Computed values

WC run on Cu2SnTe3 [Imm2], (010) surface, 6.4 Å film finished: surface energy = 0.41 J m-2
r²SCAN run on Cu1 Ga1 N2 Ti4 [P-6m2], (11-20) surface plane, 4.4 Å film finished: surface energy = 2.22 J m-2
r²SCAN run on La2 Pt1 Se1 [P6_3/mmc], (11-20) surface plane, 6.2 Å film finished: surface energy = 0.93 J m-2
r2SCAN+rVV10 run on Co1 Ga1 Ge1 Ru1 [F-43m], (110) surface plane, 8.3 Å film finished: surface energy = 1.50 J m-2